DFT results

Q: What does PBE give for Ti2NbVSi8 (space group C222)?
A: The density of states within about 0.4 eV of the Fermi level is 0.327 states/eV per atom and the energy of mixing from TiVSi4 and TiNbSi4 in the F222 structure is 1.988 meV/atom.

In the lab, SiO2 (amorphous) shows a mean surface energy of 0.27 J/m² (surface enthalpy).
Task: estimate the PBEsol result for the (100) surface plane of stishovite (SiO2) (space group P42/mnm) (14.7-Å-thick slab).
Answer: surface energy 1.31 J/m²